DFT results

crystal & space group & system & method & remark & result & observed \\
\hline
Si5GeP8 & Pm & +3% biaxial strain in the (010) plane & PW91 & - & density of states within about 0.4 eV of the Fermi level 0.174 states/eV per atom & - \\
MoW$_{2}$TaS$_{8}$ & Pmm2 & uniaxial strain ε = +1.6% along [100] & PBE+D3(BJ) & - & density of states within about 0.4 eV of the Fermi level 0.218 states/eV per atom; energy relative to the unstrained cell 2.877 meV/atom; uniaxial stress, positive in tension 3.337 GPa & - \\
WSTe & Pm & -2% uniaxial strain along [010] & LDA & - & density of states within about 0.4 eV of the Fermi level 0.288 states/eV per atom & - \\
Ti$_{8}$CN$_{7}$ & Cmmm & +3% biaxial strain in (001), no Poisson relaxation & r²SCAN & - & density of states within about 0.4 eV of the Fermi level 0.421 states/eV per atom; energy relative to the unstrained cell 34.87 meV/atom; mean in-plane stress, positive in tension 18.25 GPa & - \\
W$_{3}$Ta$_{3}$C$_{4}$ & P3m1 & - & r²SCAN & - & density of states within about 0.4 eV of the Fermi level 0.414 states/eV per atom & - \\
MoWV$_{2}$Te$_{8}$ & P3m1 & - & revTPSS & - & density of states within about 0.4 eV of the Fermi level 0.309 states/eV per atom; spin polarisation near the Fermi level -17.57 %; largest spin moment on one atom 0.927 μB & - \\
Pt$_{7}$Si$_{4}$ & Imm2 & 2 GPa & r²SCAN & - & density of states within about 0.4 eV of the Fermi level 0.292 states/eV per atom & - \\
Ni$_{2}$Co$_{2}$WSi$_{7}$ & R3m & - & LDA & - & density of states within about 0.4 eV of the Fermi level 0.336 states/eV per atom & - \\
Ni$_{3}$CoSi$_{8}$ & Cmmm & (001) in-plane biaxial strain of +3% & PBE & - & density of states within about 0.4 eV of the Fermi level 0.257 states/eV per atom; energy relative to the unstrained cell 19.74 meV/atom; mean in-plane stress, positive in tension 7.452 GPa & - \\
ordered Sb$_{2}$Se$_{0.75}$Te$_{0.25}$ & P3m1 & (0001) in-plane biaxial strain of -2.4% & SCAN & doubtful & density of states within about 0.4 eV of the Fermi level 0.397 states/eV per atom & - \\
ScB$_{3}$P$_{4}$ & Amm2 & constrained to the AlB$_{3}$P$_{4}$ lattice & LDA & - & density of states within about 0.4 eV of the Fermi level 0.192 states/eV per atom & - \\
Nb$_{3}$Hf$_{3}$CN$_{5}$ & P2/m & - & PBE & - & density of states within about 0.4 eV of the Fermi level 0.354 states/eV per atom & - \\
Mo$_{3}$CrN$_{2}$ & C2/m & constrained to the WMo$_{3}$N$_{2}$ lattice & PBE & doubtful & density of states within about 0.4 eV of the Fermi level 0.766 states/eV per atom & - \\
CoFe2Pt & P4/mmm & - & AM05 & not the ground state & density of states within about 0.4 eV of the Fermi level 1.211 states/eV per atom; largest spin moment on one atom 2.599 μB & - \\
Nb$_{2}$CN & Cmmm & under +0.75% shear between [010] and [001] & PBE & - & density of states within about 0.4 eV of the Fermi level 0.398 states/eV per atom & - \\
Pt$_{3}$ZrSe$_{8}$ & C2/m & - & PBE+D3(BJ) & - & density of states within about 0.4 eV of the Fermi level 0.255 states/eV per atom & - \\
Hf4AlN3 & P63/mmc & - & LAK & - & density of states within about 0.4 eV of the Fermi level 0.211 states/eV per atom & - \\
Mo$_{2}$WNbGe$_{8}$ & Pmmm & - & MS2 & - & density of states within about 0.4 eV of the Fermi level 0.275 states/eV per atom & - \\
Sn (elemental tin) & Cmce & - & PBE & - & density of states within about 0.4 eV of the Fermi level 0.563 states/eV per atom & - \\
Chevrel-phase Mo$_{6}$BaS$_{8}$ & - & -1.5% biaxial strain in (0001), no Poisson relaxation & r²SCAN & - & density of states within about 0.4 eV of the Fermi level 0.475 states/eV per atom; energy relative to the unstrained cell 3.826 meV/atom; mean in-plane stress, positive in tension -2.138 GPa & - \\
Fe5Si3 & P63/mcm & +2% biaxial strain in the (0001) plane & PBE & - & density of states within about 0.4 eV of the Fermi level 0.864 states/eV per atom; spin polarisation near the Fermi level -53.56 %; largest spin moment on one atom 1.948 μB; energy relative to the unstrained cell 11.08 meV/atom; mean in-plane stress, positive in tension 7.617 GPa & unstrained Fe5Si3 (Mn5Si3 type, P63/mcm): ordered moment 1.55 μB (for Fe, other of two inequivalent Fe sites) \\
orthorhombic tungsten(IV) telluride & - & - & rev-vdW-DF2 & - & density of states within about 0.4 eV of the Fermi level 0.277 states/eV per atom & - \\
Fe2SSe & C222 & - & r²SCAN & - & density of states within about 0.4 eV of the Fermi level 0.657 states/eV per atom; largest spin moment on one atom 3.110 μB & - \\
Zr$_{3}$NbO$_{8}$ & P$\bar{4}$m2 & 3 GPa & revPBE & doubtful & density of states within about 0.4 eV of the Fermi level 0.255 states/eV per atom & - \\
PtMo$_{2}$TiS$_{8}$ & P3m1 & +2% biaxial strain in (0001), no Poisson relaxation & optB88-vdW & - & density of states within about 0.4 eV of the Fermi level 0.314 states/eV per atom & - \\
NbTa$_{5}$C$_{2}$N$_{4}$ & Cm & uniaxial strain ε = -1.5% along [001] & PBE & - & density of states within about 0.4 eV of the Fermi level 0.231 states/eV per atom; energy relative to the unstrained cell 3.423 meV/atom; uniaxial stress, positive in tension -6.012 GPa & - \\
ordered Ta$_{0.375}$Nb$_{0.625}$N & P3m1 & uniaxial strain ε = +0.5% along [0001] & PBEsol & - & density of states within about 0.4 eV of the Fermi level 0.102 states/eV per atom; energy relative to the unstrained cell 0.588 meV/atom; uniaxial stress, positive in tension 3.825 GPa & - \\
Bi$_{6}$Cd$_{8}$NaCs & Pmmm & (001) in-plane biaxial strain of +0.75% & PBE & - & density of states within about 0.4 eV of the Fermi level 0.288 states/eV per atom; mean in-plane stress, positive in tension 0.116 GPa & - \\
Sn$_{2}$V & Fddd & - & PBEsol & - & density of states within about 0.4 eV of the Fermi level 0.692 states/eV per atom & - \\
Ga$_{8}$CoY$_{2}$ & P4/mmm & - & PBE & - & density of states within about 0.4 eV of the Fermi level 0.363 states/eV per atom & - \\
Rh$_{5}$B$_{4}$ & P6$_{3}$/mmc & uniaxial strain ∥ [11$\bar{2}$0]: -1.5%, transverse dimensions constant & PBEsol & doubtful & density of states within about 0.4 eV of the Fermi level 0.321 states/eV per atom & - \\
TiWTa$_{4}$C$_{6}$ & C2/m & +2.4% biaxial strain in (100), no Poisson relaxation & PBE & - & density of states within about 0.4 eV of the Fermi level 0.356 states/eV per atom; energy relative to the unstrained cell 27.74 meV/atom; mean in-plane stress, positive in tension 16.21 GPa & - \\